Computed values

## tetragonal rutile SnO2, tungsten-on-tin substitution (WSn), lowest-energy configuration for each charge state
DD-r2SCAN results
remark: not checked against measurements
relaxation volume of the defect with charge +1, electron chemical potential at the VBM: -3.6 Å3
V_rel (q = +1, E_F = CBM): 5.0 Å3

## wurtzite-type Al0.67Sc0.33N with gallium substituted on 8.33% of the cation sites, uniform switching path through layered-hexagonal, (0001) film, ε_biax = +3%, one quasirandom Al28Sc16Ga4N48 cell
DFT-LDA results
remark: not checked against measurements
polarization switching barrier: 44.7 meV per formula unit
end-point energy difference of the switching path (final minus initial) at fixed dopant arrangement: 3.3 meV per formula unit

## gaseous Mo(vinyl)F5, name: pentafluoro(vinyl)molybdenum
binary-encounter-Bethe (BEB) theory on Hartree-Fock orbitals with an ωB97M-V threshold results
remark: not checked against measurements; Hartree-Fock's electronic state may differ from DFT's
electron-impact TICS at 12 eV: 0.0875 Å²
electron-impact TICS at 15 eV: 0.483 Å²
electron-impact TICS at 20 eV: 1.65 Å²
electron-impact TICS at 30 eV: 5.36 Å²
electron-impact TICS at 50 eV: 9.46 Å²
electron-impact TICS at 70 eV: 11.2 Å²

## zincblende Si0.5Ge0.5, nitrogen-on-silicon substitution (NSi), chemically ordered alloy, most stable configuration at every charge state
HSE06 hybrid DFT results
remark: not checked against measurements
relaxation volume in charge state 0: -21.2 Å3
slope of the defect formation energy versus biaxial strain in the (001) plane (tensile positive) for charge state 0: 145 meV/%
strain derivative of the defect formation energy under uniaxial tension along [110], charge state 0: 70 meV/%

## a free-standing (111) film of 5 cation layers cut from cubic P-43m HfO2, at -6% biaxial strain, bare, held to its symmetry
one-shot HSE06 on r2SCAN+rVV10 orbitals and geometries results
remark: not checked against measurements; includes the effect of the field from its faces' net charge; keeps its phase only while its symmetry is held
surface excess energy per unit area, averaged over both sides and referenced to the equally strained crystal: 0.666 J/m²
total energy referenced to the zero-strain bulk monoclinic phase (space group P21/c): 497.2 meV per cation

## gas-phase dissociative ionization e⁻ + Mo(NtBu)(OH)2 → Mo(NtBu)(OH)⁺ + OH + 2 e⁻
B2GP-PLYP-D3(BJ)//ωB97X-D3(BJ) results
remark: not checked against measurements; a ground state's spin is unsure; spin-contaminated
thermochemical onset at 0 K: 11.36 eV

## gas-phase dissociative ionization e⁻ + Si(allyl)H3 → SiH3 + allyl⁺ + 2 e⁻
CCSD(T)//ωB97X-D3(BJ) results
remark: not checked against measurements
thermochemical onset at 0 K: 11.15 eV

## C (Fd-3m, No. 227), substitutional aluminum (AlC), total magnetization (μB): 1 for q = 0, 0 for q = -1
HSE06 hybrid DFT results
charge-state transition level (0/-) referenced to the VBM: 0.90 eV
charge-state transition level (0/-) under the CBM: 4.40 eV

## amorphous 2:1:1 indium-gallium-zinc oxide, Ga atom (bonded to 4 O; 2.65 Å from the defect) at an O vacancy (charge +2; the missing O was bonded to 2 In and 1 Ga; nearest metals In at 2.2 Å, Ga at 2.7 Å, Zn at 2.7 Å, In at 2.7 Å and Zn at 3.0 Å)
LAK on r2SCAN geometries results
remark: such values missed their lab check; a learned potential made the glass
⁷¹Ga C_Q: -27.8 MHz

## [Cu(C4H5NO4)(H2O)]- (solvent: water), T-shaped, singlet, ligand bound by 1 amine N and 1 carboxyl O; ligand, in any protonation state: L-aspartate
B3LYP-D4/C-PCM with 12 explicit outer waters results
mean Cu–N_amine distance: 1.954 Å
average bond distance between Cu and the carboxyl O of the ligand: 2.557 Å
average Cu–OH₂ bond length: 1.942 Å
total number of HBs donated to the outer solvating waters: 3
total number of HBs accepted from the outer solvating waters: 8

## shorted metal-ferroelectric-metal structure of Pca2_1 Hf0.5Zr0.5O2(111) with Ru(0001) as top and bottom electrodes, 6 cation planes thick, ordered alloy, hcp Ru strained to fit the film, abrupt single-domain model, polarization counted from cubic fluorite, with Ta in place of all the outermost cations and 1/2 O added for each outermost cation at its top interface, polarized toward the top interface
RPBE on r2SCAN+rVV10 geometries results
remark: not checked against measurements; the film became distorted at an interface
change in electron barrier height at the top interface relative to the stoichiometric interface: -0.67 eV

## Br atom transfer from adsorbed SiBr2N(CH3)2 to the Si-terminated (112) surface of tetragonal MoSi2, leaving SiBrN(CH3)2*
harmonic transition-state theory on RPBE//rev-vdW-DF2 results
log10(k_f/s⁻¹) at 200 °C: 11.9
log10(k_f/s⁻¹) at 300 °C: 12.0
log10(k_f/s⁻¹) at 400 °C: 12.1
log10 of the backward rate constant in site⁻¹ s⁻¹ at 300 °C and unit coverages: 7.9

## (Ga, Ta)-codoped t-ZrO2 (P42/nmc) with dopants on 3.12% and 3.12% of cation sites, respectively, cell and ions relaxed to zero stress, single Zr30GaTaO64 SQS cell
r2SCAN+rVV10 results
remark: not checked against measurements
shortest edge length of the pseudo-cubic unit cell: 5.072 Å
pseudocubic lattice parameter b_pc, with a_pc ≤ b_pc ≤ c_pc: 5.074 Å
longest pseudocubic lattice parameter: 5.206 Å

## gas-phase dissociative electron attachment e⁻ + SnMe2(OMe)2 → SnMe(OMe)2⁻ + CH3
r2SCAN-D4//ωB97X-D3(BJ) results
remark: not checked against measurements
thermochemical onset at 0 K: 0.24 eV

## a-ZrSiO4, reaction Si-O + H2O → Si-OH + H-O of one molecule with one Si-O bond, local geometry of one site picked for a low-energy final state: 1.62 Å bond from the attacked Si (4 O ligands) to the leaving O (bound to 1 Si and 2 Zr, angles to the bond 90° and 171°)
transition-state theory on r2SCAN+rVV10 results
remark: not checked against measurements; a learned potential made the glass; other bonds change too; the search is unsure in glasses with a metal; includes the molecule's move from another atom, where it may react more easily; the attacked bond doesn't fully break; a higher saddle may lie on the way; no tunnelling or back reaction
intrinsic rate constant at 400 °C with the molecule in place at the bond (log10 of the value in s⁻¹): 6.3
intrinsic rate constant at 900 °C with the molecule in place at the bond (log10 of the value in s⁻¹): 9.1

## gas-phase ion-pair formation e⁻ + Te(iPr)2 → Te(iPr)⁻ + iPr⁺ + e⁻
r2SCAN-D4//ωB97X-D3(BJ) results
remark: not checked against measurements
thermochemical onset at 0 K: 7.53 eV

## amorphous InGaZnO4 bearing 6.9 OH groups per square nanometer, N atom (bonded to 2 C and Sn) of intact adsorbed Sn(NMe2)4, at a coverage of 0.86/nm²
r2SCAN on r2SCAN+rVV10 geometries results
remark: one small patch, and a learned potential made the glass; the surface is metastable, as it has a lower form; at best metastable, as a reacted form is lower
Bader effective charge of nitrogen in the ground state: -1.29 e
Bader charge of N with the core hole (hole charge included): -1.20 e
adsorbate's uptake of Bader electrons in response to core ionisation (overstates the charge transfer): 0.16

## polar orthorhombic (Pca21) ZrO2 with Zn on 3.12% of the cation sites and W on 3.12% of the cation sites, stress-free, one quasi-random Zr30ZnWO64 cell, single domain, axis 1 the long one and 3 along the polarization as counted from fluorite
r2SCAN+rVV10 results
remark: not checked against measurements
piezoelectric charge coefficient (d33): -2.7 pm/V
piezoelectric charge coefficient (d31): -4.6 pm/V
piezoelectric charge coefficient (d32): -3.1 pm/V
piezoelectric charge coefficient (d15): -3.8 pm/V
piezoelectric charge coefficient (d24): 8.4 pm/V
substrate-clamped piezoelectric response d33,f along c: -4.97 pm/V

## aqueous [Pt(OH)2(H2O)2], square planar, singlet
B3LYP-D4/C-PCM with no outer waters results
maximum harmonic vibrational wavenumber: 3781 cm-1

## body-centered cubic Ta, at the r2SCAN equilibrium geometry
LAK results
ballistic conductance per unit area across the (001) plane: 1.69 ×10¹⁵ S/m²
ballistic conductance per unit area across the (110) plane: 1.63 ×10¹⁵ S/m²
ballistic conductance per unit area across the (111) plane: 1.63 ×10¹⁵ S/m²

## Br atom transfer from adsorbed SiBr3 to the Si-terminated (112) surface of tetragonal WSi2, leaving SiBr2*
r2SCAN+rVV10//rev-vdW-DF2 results
remark: not checked against measurements
reaction energy with each species adsorbed separately: -0.57 eV

## amorphous 3:1:2 indium-gallium-zinc oxide, Ga atom (bonded to 4 O; 2.78 Å from the defect) at an O vacancy holding two H (charge 0; as two H on metals; the missing O was bonded to 1 In, 1 Ga and 2 Zn; nearest metals Zn at 1.9 Å, Ga at 1.9 Å, Zn at 2.2 Å, In at 2.8 Å and Ga at 3.4 Å)
r2SCAN meta-GGA results
remark: not checked against measurements; a learned potential made the glass; with the core hole its sign may differ
initial-state Ga 1s core-level shift (CLS) from the mean Ga binding energy in the defect-free film: 0.04 eV
Ga 1s BE shift (initial state only, same atom, defective minus pristine): 0.01 eV

## reaction CoHCl2(g) + e⁻ → CoHCl(g) + Cl⁻(g)
PBE0-D3(BJ)//ωB97X-D3(BJ) results
remark: not checked against measurements
thermochemical onset at 0 K: -0.78 eV

## hexagonal La2O3, interstitial nickel atom (Ni_i), at the chemical-potential limit giving the lowest formation energy, Δμ(Ni) = 0 eV (elemental reference)
r2SCAN with HSE06 band edges results
remark: a lower state may be missing; not checked against measurements
E_form at the VBM (q = +3): -3.15 eV
E_form at the VBM (q = +2): -2.31 eV
E_form at the VBM (q = +1): 0.20 eV
E_form at the VBM (q = 0): 3.04 eV
E_form at the VBM (q = -1): 7.85 eV
E_form at the VBM (q = -2): 12.44 eV

## (Ca, Zr)-codoped w-AlN with Ca on 16.7% and Zr on 16.7% of cation sites, (0001) film, +3% epitaxial strain, one Al32Ca8Zr8N48 SQS supercell
r2SCAN meta-GGA results
remark: not checked against measurements
piezoelectrically stiffened longitudinal sound velocity along the c axis: 7.85 km/s

## NH2- and NH-containing a-Si3N4 in a rearranged atomic configuration, one impact of a neutral 35 eV Ar atom, incident along the normal, aimed at a point 0.1 Å from the middle of the widest gap between the top atoms, on a line that passes 1.87 Å from H 2.1 Å below the top and 0.54 Å from N 3.1 Å below the top, slab at 0 K, depths below the host's highest atom, negative above it
r2SCAN molecular dynamics results
remark: the slab is thin for this impact; one trajectory, not a mean; a learned potential made the glass
depth of the incident particle at 1 fs: -0.60 Å
depth of the incident particle at 6 fs: 0.05 Å
depth of the incident particle at 11 fs: 0.70 Å
depth of the incident particle at 16.1 fs: 1.34 Å
depth of the incident particle at 22 fs: 1.98 Å
depth of the incident particle at 31.1 fs: 2.60 Å

## CF2 on clean C54-TiSi2(001), undissociated, 0.64 molecules/nm²
r2SCAN+rVV10 results
remark: not checked against measurements; a lower site may have been missed; the thin slab distorts; the surface is metastable, as it has a lower form; at best metastable, as a reacted form is lower in r2SCAN+rVV10
binding energy to the surface (negative if bound): -2.81 eV

## Si-C cleavage by HF2⁻(aq) in Si(OH)3-CH2SiH3 (cluster model for SiC or SiCO), 1 further explicit water, etchant at 1 mol/L, associative path
B3LYP-D4/C-PCM results
remark: this method missed its lab check; B3LYP-D4 and ωB97M-V disagree, so the saddle may be misplaced; with so few waters the separated reactants lie too high, so the etchant seems too reactive
Gibbs free energy at 25 °C of the upper point relative to the lower point (points taken from the ωB97M-V barrier): 165.5 kJ/mol

## 2L SnS2 with antiparallel AbC-AcB stacking order, out-of-plane pressure of 2 GPa, stacking labeled bottom to top, anions in uppercase
r2SCAN+rVV10 results
remark: not checked against measurements
interlayer spacing d (between the facing atomic planes): 2.790 Å
dipole potential step (upper vacuum relative to lower vacuum): 23.4 mV
interlayer C-mode frequency (rigid-layer approximation): 26.8 cm-1
ω_LBM (rigid layers): 45.8 cm-1
site-averaged interlayer electrostatic potential difference φ_upper − φ_lower: 23.0 mV
electron transfer from the bottom layer to the top layer: -0.77 ×10¹² cm⁻²

## CO2* → CO* + O* on Ir(111) with 5.8 × 10¹⁴ O atoms/cm² present beforehand, periodic surface cell of 1.03 square nanometres
optB88-vdW//rev-vdW-DF2 results
remark: the same calculation in rev-vdW-DF2 missed its lab check on clean surfaces' barriers; the barrier may be too high, as the path starts above the reactants' lowest state
reaction barrier measured from the adsorbed reactant: 0.98 eV
reverse activation energy relative to the separately adsorbed products: 1.17 eV
E_TS relative to the gas-phase reactant: 0.67 eV
change in apparent activation energy relative to the clean surface, both measured from the gas phase: 0.35 eV

## CH3NCH(a) → CH3N(a) + CH(a), Al3Sc(111), Al/Sc termination
RPBE//rev-vdW-DF2 results
reaction barrier measured from the adsorbed reactant: 0.94 eV

## polar o-Hf0.5Zr0.5O2 with 6.25% of the cations replaced by Al and 1.56% of the O sites left vacant as compensation, (001) film, -2% epitaxial strain, one Hf15Zr15Al2O63 SQS supercell
DFT-LDA results
remark: not checked against measurements
calculated band-gap energy (counting any defect levels): 3.67 eV